{"compound": "Ba1 O6 Sr1 Ti2", "space_group": "Pm", "system": "+1.5% uniaxial strain along [100]", "method": "DFT-PBE", "longest Ti bond length in the first coordination shell [Å]": 2.255, "mean transverse normal strain [%]": -0.552}
{"compound": "Hf1 Si8 Ti3 Zr4", "space_group": "Pm", "system": "+1.5% biaxial strain in the (001) plane", "method": "DFT-PBE", "longest Ti bond length in the first coordination shell [Å]": 2.820, "(001) out-of-plane strain [%]": -0.796}
{"compound": "TiSiS2", "space_group": "Pmm2", "system": "+0.5% uniaxial strain along [100]", "method": "PBE+D3(BJ)", "longest Ti bond length in the first coordination shell [Å]": 2.519, "mean transverse normal strain [%]": -0.139}
{"compound": "Ge1 Pt2 Si1 Ti2", "space_group": "Pmn2₁", "system": "+0.5% uniaxial strain along [010]", "method": "DFT-r2SCAN", "longest Ti bond length in the first coordination shell [Å]": 3.430, "mean transverse normal strain [%]": -0.144}